- monoclinic PbAuF5 (C2/c): HSE06 hybrid DFT calculated band gap 2.72 eV
- rhombohedral CoNi3H6 (R3), spin-paired calculation: r2SCAN meta-GGA calculated band gap 0.00 eV